{"compound": "a free-standing (001) film of 6 cation layers cut from polar orthorhombic (Pca21) HfO2", "system": "polar axis c, 1×2 cell, with 1 × (F⁻ added on the positive face and O replaced by F on the negative face) per 52 Å² cell", "method": "r²SCAN+rVV10", "remark": "not checked against measurements; includes the effect of the field from its faces' net charge; rough, as the bare film leaves this phase", "energy change from the bare film (per pair of charges put on the faces, taking up HF and giving off H2O, negative if favorable) [eV]": -0.529}
{"compound": "single Bi adatom on a free monolayer of MoS2, with one top S in 16 missing", "system": "no reaction with the surface", "method": "r²SCAN+rVV10", "remark": "this method missed its lab check", "binding energy against the free atom (positive if bound) [eV]": 2.93}
{"compound": "acid dissociation [Ta(C6H4O2)2(OH)(H2O)2] ⇌ [Ta(C6H4O2)2(OH)2]⁻ + H2O + H⁺ in aqueous solution", "system": "ligand, in any protonation state: catecholate", "method": "LC-ωPBE-D3(BJ)/SMD//B3LYP-D4 with no outer waters and a literature proton hydration energy", "remark": "the same calculation in ωB97M-V/SMD missed its lab check; the method's mean absolute error on like measurements is 4.1 log units", "pKa at 25 °C": -2.9}
{"compound": "inward B transport at the tetragonal MoSi2(110) surface terminated by both Mo and Si", "system": "1.9 × 10¹⁴ B atoms/cm², migration from the most favorable site no deeper than 2.15 Å to the most favorable one 2.15–4.3 Å deep", "method": "rev-vdW-DF2 + harmonic transition-state theory", "remark": "not checked against measurements; metastable, as a structure with a displaced host atom lies lower; the saddle leads to a state with a displaced host atom", "log10 of the rate constant in s⁻¹ (200 °C)": -6.6, "log10 of the rate constant in s⁻¹ (300 °C)": -3.2, "log10 of the rate constant in s⁻¹ (400 °C)": -0.8}
{"compound": "Ge(100)-(2×1) with H-saturated dimers (1 H on each dimer Ge)", "system": "recoil ejection of GeH from the surface, whole GeH group kicked along the outward surface normal, 3 Ge–Ge bonds to the surface, group's Ge atom 1.45 Å below the topmost atom, 1.28 nm² cell, 0 K", "method": "DFT-r2SCAN", "mean length of its Ge-Ge bonds to the surface (before the kick) [Å]": 2.47, "Ge-H bond length within the group (before the kick) [Å]": 1.55, "total Bader charge of the group (before the kick) [e]": 0.00}
{"compound": "Si(100)-(2×1) with Br-saturated dimers (1 Br on each dimer Si)", "system": "one impact of a neutral 50 eV Ar atom, incident at 30° from the normal, on a line that passes 1.79 Å from Br 2.1 Å above the top and 1.40 Å from Si at the top, slab at 0 K, depths below the host's highest atom, negative above it", "method": "r²SCAN molecular dynamics", "remark": "one trajectory, not a mean", "gain in potential energy (at 460.1 fs) [eV]": 17.30}
{"compound": "zinc-blende GaAs", "space_group": "F-43m", "system": "S on As's site next to a vacancy of Ga, charge -1, spin 1/2, about Cs symmetry, nucleus: Ga with 4 As at 2.46 to 2.50 Å, 2.47 Å from the atom with the most spin, mean of 2 alike", "method": "r²SCAN on HSE06 geometries", "remark": "the isotropic part lacks core polarization; in a test radical the isotropic part was over 25% off the all-electron value", "isotropic ⁶⁹Ga hyperfine coupling a [MHz]": 29.9, "axial ⁶⁹Ga hyperfine coupling b (A∥ = a + 2b) [MHz]": 10.1}
{"compound": "In-Ga-O in the amorphous phase (In:Ga at. ratio 1:2)", "system": "Ga atom (bonded to 4 O; to 5 O without the defect; 2.52 Å from the defect) at an O vacancy (charge +2; the missing O was bonded to 1 In and 2 Ga; nearest metals Ga at 2.4 Å, In at 2.5 Å, Ga at 2.5 Å, In at 3.1 Å and Ga at 3.6 Å)", "method": "LAK on r²SCAN geometries", "remark": "such values missed their lab check; a learned potential made the glass; includes a lasting rearrangement of the glass; the sign means little, as η is near 1", "quadrupole coupling C_Q of ⁷¹Ga [MHz]": 13.9}
{"compound": "the reaction HCOOH* → HCO* + OH* on Ru(0001) precovered with 2.0 CH2CHCHCH2 per nm²", "system": "1.02 nm² cell", "method": "harmonic transition-state theory on r²SCAN+rVV10//rev-vdW-DF2", "remark": "the same calculation in rev-vdW-DF2 missed its lab check on clean surfaces' barriers; any barrier to entering the layer is left out", "log10 of the reaction probability per collision from the gas (300 °C, if the layer doesn't block it)": 0.0}
{"compound": "near-interface O interstitial in the o-Hf0.5Zr0.5O2(100)/a-SiO2 stack", "system": "0.8 Å into amorphous SiO2 from interface 2, bonded to 1 O + 1 Si at charge +2 and to 1 Hf + 2 Si at charge -2", "method": "DFT-r2SCAN", "remark": "one site in one model; the same calculation in HSE06 missed its lab check", "effective correlation energy U (charge 0) [eV]": 1.67}
{"compound": "polar orthorhombic (Pca21) ZrO2 with Ce on 12.5% of the cation sites", "system": "epitaxial constraint: polar phase (001), biaxial strain 0%, orientation of lowest energy for this phase, 1 SQS, Zr28Ce4O64", "method": "DFT-r2SCAN", "remark": "not checked against measurements", "computed band gap (counting any defect levels) [eV]": 2.27}
{"compound": "InCl2I + HI → InClI2 + HCl (gas-phase protonolysis)", "method": "transition-state theory with Eckart tunneling on CCSD(T)//ωB97X-D3(BJ)", "remark": "the same calculation in ωB97M-V missed its lab check on rates; overstated, as the saddle lies below the reactants; its basis overbinds saddles with such heavy atoms, so the barrier is probably too low", "log10 of the rate constant in cm³ molecule⁻¹ s⁻¹ (100 °C, high-pressure limit)": -11.4, "log10 of the rate constant in cm³ molecule⁻¹ s⁻¹ (200 °C, high-pressure limit)": -11.8, "log10 of the rate constant in cm³ molecule⁻¹ s⁻¹ (300 °C, high-pressure limit)": -12.0, "log10 of the rate constant in cm³ molecule⁻¹ s⁻¹ (400 °C, high-pressure limit)": -12.2}